DFT results

Ga6P4SbAs (Pm), -3.6% biaxial strain in the (001) plane / PBEsol / longest Sb–neighbour distance in the first coordination sphere: 2.581 Å / relative change in the (001) interplanar spacing: 1.756 %
AlBNSb (Cm), -0.75% uniaxial strain along [010] / r2SCAN / longest Sb–neighbour distance in the first coordination sphere: 2.254 Å / ⟨ε⊥⟩: 0.159 %
InGa₃N₃Sb (Pmm2) / PBE / longest Sb–neighbour distance in the first coordination sphere: 3.263 Å
ScSb₃Se₃Te₃ (Cm), at 1 GPa / PBE / longest Sb–neighbour distance in the first coordination sphere: 3.691 Å / volumetric strain: -9.150 %
Bi₃SbTe₆ (Pm), +1.5% biaxial strain in the (001) plane / PBE+D3(BJ) / longest Sb–neighbour distance in the first coordination sphere: 3.225 Å / relative change in the (001) interplanar spacing: -1.679 %
ordered Ga₀.₅Al₀.₅Sb (Cm), +1.6% biaxial strain in the (001) plane / LDA / longest Sb–neighbour distance in the first coordination sphere: 2.682 Å / relative change in the (001) interplanar spacing: -1.290 %
Ag₃In₃SnSb (Pm), +2.4% biaxial strain in the (010) plane / r2SCAN / longest Sb–neighbour distance in the first coordination sphere: 3.034 Å / relative change in the (010) interplanar spacing: -3.777 %
Ga₃AlSb₃As (Amm2), -1.2% biaxial strain in the (001) plane / PBE / longest Sb–neighbour distance in the first coordination sphere: 2.701 Å / relative change in the (001) interplanar spacing: 1.072 %